Computed values

Within HSE06, ScAuIn (space group P-62m) is found to have a formation energy of -0.74 eV/atom.
Within PET-MAD-S 1.6 (machine-learned potential), AlIr₇ (space group No. 225) is found to have a formation energy of -0.20 eV/atom.
Ni₂CoIrSc₄ (space group No. 166) was studied in vdW-DF2 (remark: doubtful: it includes the strain energy of another functional's geometry), where its formation energy equals -0.67 eV/atom.
Within rev-vdW-DF2, Ir8Li3ZnGe4 (space group I4/mmm) (remark: doubtful: it includes the strain energy of another functional's geometry) is found to have a formation energy of -0.21 eV/atom.
Within r²SCAN+rVV10, CoSbS₃ (space group No. 12) is found to have a formation energy of -0.30 eV/atom.
Within LDA, rubidium tetrafluoromanganate(II) (space group No. 69) (remark: doubtful: it includes the strain energy of another functional's geometry) is found to have a formation energy of -2.69 eV/atom.
Within r2SCAN, LaCa₃Te₄ (space group No. 65) is found to have a formation energy of -1.87 eV/atom.
Within HSE06, Al₄Pt₃Ru (space group No. 123) is found to have a formation energy of -1.10 eV/atom.
Within LDA, Rh₃MnO₈ (space group No. 166) (remark: doubtful: it includes the strain energy of another functional's geometry) is found to have a formation energy of -1.12 eV/atom.
Pd₆ReMg (space group No. 107) was studied in BEEF-vdW (remark: doubtful: it includes the strain energy of another functional's geometry), where its formation energy equals -0.12 eV/atom.
IrBa₂O₄ (space group No. 139) was studied in HSE06, where its formation energy equals -1.90 eV/atom.
Within r2SCAN, Sc2AgZn (space group Cmcm) is found to have a formation energy of -0.35 eV/atom.
Within WC, ZnLaCa (space group No. 107) (remark: doubtful: it includes the strain energy of another functional's geometry) is found to have a formation energy of -0.16 eV/atom.
Within RPA@r²SCAN, Pt2NiGe (space group Fmmm) is found to have a formation energy of -0.33 eV/atom.
barium aluminosilicate (space group No. 147) was studied in PBEsol, where its formation energy equals -3.10 eV/atom. In the lab, BaAl2Si2O8 (phase not stated) shows a formation enthalpy of -4222.1 kJ/mol (298 K).
PtIrSr₂ (space group No. 160) was studied in r2SCAN, where its formation energy equals -0.54 eV/atom.
ordered SrSe₀.₂₅Te₀.₇₅ (space group No. 65) was studied in PET-MAD-S 1.6 (machine-learned potential), where its formation energy equals -2.14 eV/atom.
Al₆CuIr₃ (space group No. 156) was studied in r2SCAN, where its formation energy equals -0.77 eV/atom.
ordered MgS₀.₅Se₀.₅ (space group No. 15) was studied in PET-MAD-S 1.6 (machine-learned potential), where its formation energy equals -1.58 eV/atom.
PdPtNi6 (space group P-6m2) (spins ferromagnetic) was studied in RPA@PBEsol (remark: doubtful: it includes the strain energy of another functional's geometry), where its formation energy equals -0.02 eV/atom.
Within SevenNet-l3i5 (machine-learned potential), BaIrRhO6 (space group P-31m) is found to have a formation energy of -1.23 eV/atom.
Within SevenNet-0 (machine-learned potential), Ga₇N₂P₂As₃ (space group No. 8) is found to have a formation energy of -0.22 eV/atom.
WMnAg₂O₆ (space group No. 146) was studied in mBEEF (remark: doubtful: it includes the strain energy of another functional's geometry), where its formation energy equals -1.58 eV/atom.
Within PBEsol, ordered SnS₀.₂₅Se₀.₅Te₀.₂₅ (space group No. 123) is found to have a formation energy of -0.38 eV/atom.
Within PET-MAD-S 1.6 (machine-learned potential), YInS₂ (space group No. 67) is found to have a formation energy of -1.41 eV/atom.
ordered Ba₀.₅Sr₀.₅Al₂O₂Se₂ (space group No. 21) was studied in HSE06, where its formation energy equals -2.10 eV/atom.
ordered ZnGe₀.₅Si₀.₅P₂ (space group No. 82) was studied in SevenNet-0 (machine-learned potential), where its formation energy equals -0.27 eV/atom.
Ru₂Ba₄SO₇ (space group No. 12) was studied in r2SCAN, where its formation energy equals -2.03 eV/atom.
Hf₄O (space group No. 221) was studied in HSE06 (remark: doubtful: it includes the strain energy of another functional's geometry), where its formation energy equals -1.09 eV/atom.
Within PBEsol, V₅Te₈ (space group No. 12) is found to have a formation energy of -0.31 eV/atom.
Within HSE06, Fe2P2O7 (space group P21/c) (remark: doubtful: it includes the strain energy of another functional's geometry) is found to have a formation energy of -2.13 eV/atom.
Within SCAN, ordered PbSnSe₀.₅Te₁.₅ (space group No. 12) (remark: doubtful: it includes the strain energy of another functional's geometry) is found to have a formation energy of -0.34 eV/atom.